DFT results

We ran transition-state theory on HSE06-D3(BJ)//r2SCAN+rVV10 on the reaction O-[C3H9Si]* + MoO2Cl2 → O-MoO2Cl* + [C3H9Si]Cl at a full inhibitor layer of hexamethyldisilazane (bound by SiMe3(NHSiMe3) + H* → SiC3H9* + SiC3H11N; 2.8 per nm²), less one molecule per cell, on amorphous SiO2 with 4.1 OH per nm² (1.45 nm² cell, gas at 10 Pa) (remark: not checked against measurements; one patch of a glass that a learned potential made; the slab has a lower form; with estimated vibrations) and found that its log10 of the net rate per site in s⁻¹, ignoring competing reactions (250 °C) is -9.8, its log10 of the net rate per site in s⁻¹, ignoring competing reactions (400 °C) is -7.7 and its log10 of the net rate per site in s⁻¹, ignoring competing reactions (550 °C) is -6.3.